SiF2 adsorbed on the Mo(321) surface | rev-vdW-DF2 | shortest bond from adsorbate Si to surface Mo 2.54 Å | shortest bond from adsorbate F to surface Mo 2.26 Å | longest F-Si bond length within the adsorbate 1.75 Å